{"formula": "one Sn atom on a perfect, vacancy-free 1T-PtS2 ML sheet (freestanding)", "case": "in its adsorbed configuration", "xc": "r2SCAN+rVV10", "remark": "the spin state depends on the k-mesh", "Sn magnetic moment (Hirshfeld) [μ_B]": 0.00, "net magnetic moment (spin) [μ_B]": 0}